Simulation summary

With rev-vdW-DF2, we obtain for Ru(10-15) slab with adsorbed cyclo[C(CH(CH<sub>3</sub>)<sub>2</sub>)CH<sub>2</sub>CH<sub>2</sub>CH(CH<sub>3</sub>)CH<sub>2</sub>CH<sub>2</sub>] a net Bader charge on the adsorbate of -0.12 e, a work function change on adsorption (one adsorbate per 1.69 nm²) of -0.66 eV and a highest harmonic wavenumber of the adsorbate of 3005 cm-1.

Calculations on SiOC(CH<sub>3</sub>)(CHC(CH<sub>3</sub>)(O)) adsorbate on the Ni/Si-terminated (111) surface of NiSi with rev-vdW-DF2 (remark: the surface itself rearranges) yield a net Bader charge on the adsorbate of -1.35 e, a work function change on adsorption (one adsorbate per 1.16 nm²) of -0.31 eV and a highest harmonic wavenumber of the adsorbate of 3081 cm-1.

With rev-vdW-DF2, we obtain for atomic O on acac-precovered Rh(111) (1.3 acac/nm²) (1.57 nm² cell, acac: acetylacetonate) a net Bader charge on the adsorbate of -0.76 e, a work function change on adsorption of 0.06 eV and a highest harmonic wavenumber of the adsorbate of 484 cm-1.

With rev-vdW-DF2, we obtain for the CH<sub>2</sub>CH(CH)O adsorbate on Mo(111) a net Bader charge on the adsorbate of -1.83 e, a work function change on adsorption (one adsorbate per 1.2 nm²) of -0.26 eV and a highest harmonic wavenumber of the adsorbate of 2894 cm-1.

With rev-vdW-DF2, we obtain for H<sub>2</sub> adsorbed on the Al-terminated RuAl(100) surface precovered with 7.4 Al atoms/nm² (1.07 nm² of surface per periodic cell) (remark: a stray imaginary mode, so a lower structure may lie near) a net Bader charge on the adsorbate of -0.02 e, a work function change on adsorption of -0.03 eV and a highest harmonic wavenumber of the adsorbate of 4228 cm-1.

Calculations on AlMe2Cl adsorbed on amorphous SiO2 with 2.1 OSiMe3 and 2.1 OH per nm² (coverage 0.69 per nm², intact) with r2SCAN+rVV10 (remark: distant slab atoms move, so it may depend on the cell's size; one small patch, and a learned potential made the glass; the surface is metastable, as it has a lower form) yield a net Bader charge on the adsorbate of 0.02 e and a vacuum level shift on adsorption of 0.36 eV.

With r2SCAN+rVV10, we obtain for the NH<sub>2</sub> adsorption complex on O-terminated TiN(111), with the O overlayer continuing the N sublattice at 1 ML and one third of its atoms bonded to H (molecularly adsorbed at 1.08 per nm²) (remark: an idealized termination; at best metastable, as a reacted form is lower in r2SCAN+rVV10; a bond of the surface opens) a net Bader charge on the adsorbate of -0.49 e, a work function change on adsorption of -0.67 eV and a magnitude of the adsorbate's Hirshfeld spin moment of 0.00 μB.

With rev-vdW-DF2, we obtain for the Ir(CH<sub>2</sub>CHCCH<sub>2</sub>) adsorbate on Ir(211) a net Bader charge on the adsorbate of -0.25 e, a work function change on adsorption (one adsorbate per 1.09 nm²) of -0.61 eV and a highest harmonic wavenumber of the adsorbate of 3083 cm-1.

Calculations on Mo(NH<sub>2</sub>)F<sub>3</sub> adsorbed on the Mo/N-terminated (001) surface of β-Mo<sub>2</sub>N with rev-vdW-DF2 yield a net Bader charge on the adsorbate of -1.20 e, a work function change on adsorption (one adsorbate per 1.08 nm²) of -0.16 eV and a highest harmonic wavenumber of the adsorbate of 3397 cm-1.

With rev-vdW-DF2, we obtain for MoO(OH)Cl<sub>2</sub>(ads) on Si-terminated MoSi<sub>2</sub>(112), tetragonal phase a net Bader charge on the adsorbate of -2.49 e, a work function change on adsorption (one adsorbate per 1.24 nm²) of 0.50 eV and a highest harmonic wavenumber of the adsorbate of 3356 cm-1.

Calculations on atomic O adsorbed on Al-terminated θ-CuAl2(001) with rev-vdW-DF2 yield a net Bader charge on the adsorbate of -1.77 e, a work function change on adsorption (one adsorbate per 1.46 nm²) of -0.01 eV and a highest harmonic wavenumber of the adsorbate of 463 cm-1.

Calculations on GaMe3 adsorbed on amorphous Al2O3 with 7.2 OH per nm² (molecularly adsorbed at 0.90 per nm²) with r2SCAN+rVV10 (remark: one small patch, and a learned potential made the glass; the surface is metastable, as it has a lower form; a bond of the surface opens) yield a net Bader charge on the adsorbate of -0.04 e and a vacuum level shift on adsorption of 0.52 eV.

With r2SCAN+rVV10, we obtain for 3-hexyne adsorbed on Si(100)-(2×1), with one OH and one H on each dimer, and every OH on the same side of the row (molecularly adsorbed at 0.85 per nm²) (remark: at best metastable, as a reacted form is lower in r2SCAN+rVV10) a net Bader charge on the adsorbate of 0.06 e and a vacuum level shift on adsorption of -0.37 eV.

With r2SCAN+rVV10, we obtain for BuSH adsorbed on bare anatase TiO2(101) (molecularly adsorbed at 0.86 per nm²) a net Bader charge on the adsorbate of 0.12 e and a vacuum level shift on adsorption of -0.68 eV.

With r2SCAN+rVV10, we obtain for AlMe3 adsorbed on amorphous Si3N4 with 4.3 F and 4.3 NH per nm² (coverage 0.86 per nm², intact) (remark: one small patch, and a learned potential made the glass; the surface is metastable, as it has a lower form) a net Bader charge on the adsorbate of 0.02 e and a vacuum level shift on adsorption of 0.94 eV.

With rev-vdW-DF2, we obtain for CH<sub>3</sub>NCH/NbSi<sub>2</sub>(10-12) (Si-terminated) a net Bader charge on the adsorbate of -1.46 e, a work function change on adsorption (one adsorbate per 1.53 nm²) of -0.44 eV and a highest harmonic wavenumber of the adsorbate of 3017 cm-1.

With r2SCAN+rVV10, we obtain for WCl<sub>5</sub> adsorbed on a bare CoSi<sub>2</sub>(111) slab with a Si-Co-Si surface trilayer (molecularly adsorbed at 0.91 per nm²) (remark: at best metastable, as a reacted form is lower in r2SCAN+rVV10) a net Bader charge on the adsorbate of -1.30 e, a work function change on adsorption of 0.29 eV and a magnitude of the adsorbate's Hirshfeld spin moment of 1.26 μB.

With r2SCAN+rVV10, we obtain for SiMe3Cl adsorbed on bare monoclinic HfO2(-111) (coverage 0.76 per nm², intact) (remark: at best metastable, as a reacted form is lower in r2SCAN+rVV10) a net Bader charge on the adsorbate of 0.02 e and a vacuum level shift on adsorption of -0.86 eV.